DFT results

crystal	symmetry	system	theory	remark	result
AuAgSn4	C2/m	gallium-on-tin substitution, 1-in-16 replacement	DFT-r2SCAN	-	DOS within ~0.4 eV of E_F 0.386 states/eV per atom
RhPdCuAl	F-43m	neutral copper-on-aluminum antisite defect, 32 atoms/cell	DFT-HSE06	-	DOS within ~0.4 eV of E_F 0.306 states/eV per atom
LaPt2Ge	Pnma	-	HISS	-	DOS within ~0.4 eV of E_F 0.255 states/eV per atom
Zr2Pd9Al	P4/mmm	-	DFT-HSE06	-	DOS within ~0.4 eV of E_F 0.169 states/eV per atom
beta-tungsten monoboride	-	vanadium-on-tungsten substitution, 1-in-14 replacement	mBEEF	-	DOS within ~0.4 eV of E_F 0.377 states/eV per atom
V2O3 (divanadium trioxide)	R-3	titanium-on-vanadium substitution (site 2 of 3), dopant: Ti, 25%	DFT-HSE06	-	DOS within ~0.4 eV of E_F 0.005 states/eV per atom; net μ_spin per cell 7 μB; maximum local spin moment 2.253 μB
Chevrel-phase Mo6BiSe8	-	-	OFR2	-	DOS within ~0.4 eV of E_F 0.401 states/eV per atom
alpha-copper(II) orthovanadate	-	chromium-on-copper substitution (4-fold site), 1-in-6 replacement	DFT-PBEsol	doubtful: the moment doesn't fit the electron count, so bands are partly filled on this k-mesh	DOS within ~0.4 eV of E_F 0.383 states/eV per atom; spin polarization around the Fermi energy 28.47 %; net μ_spin per cell 3.71 μB; maximum local spin moment 2.341 μB
KLaTa2O6	Fm-3m	-	DFT-PBEsol	-	DOS within ~0.4 eV of E_F 0.297 states/eV per atom
SrCo2Ga2	I4/mmm	neutral Co vacancy, 25-atom cell	DFT-PBEsol	-	DOS within ~0.4 eV of E_F 0.778 states/eV per atom
La4Ni3O8 (La-438)	Fmmm	phosphorus-on-oxygen substitution (site 1 of 3), 1-in-16 replacement	DFT-r2SCAN	-	DOS within ~0.4 eV of E_F 0.194 states/eV per atom; spin polarization around the Fermi energy -28.56 %; maximum local spin moment 0.819 μB
La4AuBr5	C2/m	iodine-on-bromine substitution (site 2 of 3), 1-in-15 replacement	HSEsol	-	DOS within ~0.4 eV of E_F 0.405 states/eV per atom
Ni2InBi	P-6m2	-	r2SCAN+SOC	-	DOS within ~0.4 eV of E_F 0.597 states/eV per atom
Zr4IrPt	P4/mcc	-	optPBE-vdW	doubtful: the average over energy may be far from the value at the Fermi level itself, and can even change the other way	DOS within ~0.4 eV of E_F 1.185 states/eV per atom
YSc2AlC	P4/mmm	neutral Y-on-Al antisite, 30-atom cell	DFT-HSE06	-	DOS within ~0.4 eV of E_F 0.401 states/eV per atom
Mg4Rh2AuCu	R-3m	neutral rhodium-on-copper antisite defect, 32 atoms/cell	DFT-r2SCAN	-	DOS within ~0.4 eV of E_F 0.311 states/eV per atom
WMo2Ru5	Fmm2	neutral Mo-on-W antisite, 32-atom cell	r2SCAN+SOC	-	DOS within ~0.4 eV of E_F 0.809 states/eV per atom
V2RuIrRh8	C2/m	-	optPBE-vdW	-	DOS within ~0.4 eV of E_F 0.999 states/eV per atom
TiRh3	Pm-3m	-	DFT (LDA)	-	DOS within ~0.4 eV of E_F 0.901 states/eV per atom
SnGeIn4Se8	R3m	neutral germanium-on-selenium antisite defect (next to 3 In and 1 Sn), 28 atoms/cell	DFT-HSE06	-	DOS within ~0.4 eV of E_F 0.120 states/eV per atom
Sc4AsSe3	I4/mmm	-	TM	-	DOS within ~0.4 eV of E_F 0.504 states/eV per atom
WMoS2Te2	P2_1/m	scandium-on-molybdenum substitution, 1-in-4 replacement	r2SCAN+D3(BJ)	-	DOS within ~0.4 eV of E_F 0.337 states/eV per atom
Sn2Si4C3Ge3	P1	neutral Sn-on-Ge antisite (next to 3 Si and 1 Sn), 24-atom cell	DFT (LDA)	-	DOS within ~0.4 eV of E_F 0.190 states/eV per atom
Zr5GaIn2	I4/mcm	-	DFT-PBEsol	-	DOS within ~0.4 eV of E_F 1.074 states/eV per atom
HfZrSbAs	P-3m1	neutral hafnium-on-antimony antisite defect, 32 atoms/cell	optB88-vdW	-	DOS within ~0.4 eV of E_F 0.508 states/eV per atom
C15 NbCo2	Fd-3m	Bi substituting for Nb, 1 in 8	DFT-PBEsol	-	DOS within ~0.4 eV of E_F 1.448 states/eV per atom
TaNbC2	P31m	neutral tantalum self-interstitial, 36 atoms/cell	DFT-HSE06	-	DOS within ~0.4 eV of E_F 0.380 states/eV per atom
Ti8N4O	P-4m2	neutral Ti vacancy (next to 3 N), 26-atom cell	DFT-PBEsol	-	DOS within ~0.4 eV of E_F 0.578 states/eV per atom
Mg3Y3IrPt2	P31m	neutral magnesium vacancy defect, 27 atoms/cell	DFT-HSE06	-	DOS within ~0.4 eV of E_F 0.526 states/eV per atom
TiTe (titanium(II) telluride)	P4/nmm	-	rev-vdW-DF2	doubtful: it relaxed to a cell whose proportions differ from the given one's by over 8%	DOS within ~0.4 eV of E_F 0.800 states/eV per atom
ScMn4P2	P4_2/mnm	-	r2SCAN-L	-	DOS within ~0.4 eV of E_F 0.872 states/eV per atom
Pt2Si (diplatinum silicide)	I4/mmm	rhenium-on-platinum substitution, 1-in-16 replacement	HSE12	-	DOS within ~0.4 eV of E_F 0.139 states/eV per atom